Computed values

amorphous InGaZnO₄ with a low mass density of 5.53 g cm⁻³, In atom (neighbours O at 2.07, 2.13, 2.13, 2.14 and 2.20 Å; nearest metal In at 3.21 Å; 2.72 Å from the defect) at an O vacancy with one H 2.6 Å away (charge 0; as H on metal; the missing O was bonded to 4 In; the metals nearest to the vacant site are In at 2.1 Å, In at 2.2 Å, In at 2.6 Å, In at 2.7 Å and Ga at 3.6 Å) / DFT-r2SCAN (remark: a learned potential made the glass; this form is never the stable one in HSE06) / net s spin on the atom (in its PAW sphere) -0.001 electrons / net p spin on the atom (in its PAW sphere) -0.001 electrons / net d spin on the atom (in its PAW sphere) 0.000 electrons